Computed values

monoclinic Cs2PbCu4S4 (#12) by r²SCAN -> net magnetic moment 0.00 μB/atom
tetragonal NbIr (#123) by r²SCAN -> net magnetic moment 0.00 μB/atom
trigonal Ba2LaSc2NbO9 (#164) by r²SCAN -> net magnetic moment 0.00 μB/atom
triclinic Ag2VF8 (#2) by r²SCAN+U (remark: the magnetic order is undecided) -> net magnetic moment 0.09 μB/atom
tetragonal Cs3TlF4 (#139) by r²SCAN -> net magnetic moment 0.00 μB/atom
CsTiBr4 (Cmcm) by r²SCAN+U+rVV10 -> net magnetic moment 0.00 μB/atom
rhombohedral K2LiAlF6 (#166) by GGA-PBE -> net magnetic moment 0.00 μB/atom
tetragonal SrLaFeO4 (#129) by r²SCAN+U -> net magnetic moment 0.00 μB/atom